First-principles data

crystal & case & method & remark & site-projected net spin of p character (PAW sphere) [electrons] \\
\hline
alpha-quartz silica & complex formed by the lithium interstitial and aluminum at the silicon position (Li$_\text{i}$–Al$_\text{Si}$), charge -1, spin 1/2, about C1 symmetry, nucleus: O with 2 Si at 1.60 to 1.63 Å, 3.63 Å from the atom with the most spin & hybrid DFT (HSE06) & this charge is never the stable one & 0.016 \\